orthorhombic Ga3PAs2 (space group Pmn21, #31) by PET-OMAD-S (machine-learned potential) -> E_f -0.34 eV per atom